formula, case, method, remark, initial-state contribution to the O 1s core-level shift relative to the substrate peak [eV]
clean Cu₂O(111), "O atom (bonded to C; one of 5 alike) of intact adsorbed Mo(CO)6, adsorbed at a surface density of 0.81 × 10¹⁴ per cm²", r2SCAN ΔSCF on r2SCAN+rVV10 geometries, "its lab check passed, but had no case like this; another termination may be more stable; the surface is metastable, as it has a lower form; partly dissociated, with a bond stretched by over 18%; includes a rearrangement of the slab; a bond of the surface opens", 1.58